| crystal | case | method | remark | result |
|---|---|---|---|---|
| polar orthorhombic HfO2 (space group 29) with a cation-site Si fraction of 6.25% | film orientation (111), biaxial strain -1%, one Hf30Si2O64 SQS, switching path: uniform, polar ↔ spacer layer swap | DFT-PBEsol | not checked against measurements; another path to the same state is lower | switching barrier 35.1 meV per formula unit |
| aqueous cleavage of the B-N bond of B(OH)2-NHBH2 (a cluster model of boron nitride) by F⁻ | with 3 extra explicit water molecules and 1 M etchant, via an associative route | ωB97M-V/SMD//B3LYP-D4 | this method missed its lab check | electronic energy of the reactant complex relative to the separated reactants -44.1 kJ/mol; electronic energy of the first transition state relative to the separated reactants (B-F forms) -13.1 kJ/mol; electronic energy of the intermediate relative to the separated reactants (adduct) -42.4 kJ/mol; electronic energy of the second transition state relative to the separated reactants (B-N breaks and H transfer) 53.8 kJ/mol; electronic energy of the product complex relative to the separated reactants -71.2 kJ/mol |
| OSG network (SiCOH) of composition Si32C16O48H32 whose bridging units are 25% CH2 | one HCl molecule, bottleneck of one cell, d(center–nearest atom) = 2.03 Å in the unperturbed host, guest–host d_min = 1.89 Å for H···O | r²SCAN+rVV10 | not checked against measurements; the glass is a bond-switching model; what the saddle joins is unconfirmed; the barrier is only a lower bound for its path | barrier to permeation (highest point of the easiest path through the glass, relative to the free gas) 0.22 eV; barrier to diffusion (highest point of the easiest path through the glass, relative to the lowest site) 0.72 eV; zero-point correction to the barrier to permeation 0.06 eV |
| reaction NiCp(NO)* → Ni(cyclo[CCHCHCHCH])(NO)* + H* on Ni(111) | - | RPBE//rev-vdW-DF2 | - | activation barrier from the adsorbed reactant 1.11 eV; energy of the transition state relative to the gas-phase reactant 0.55 eV |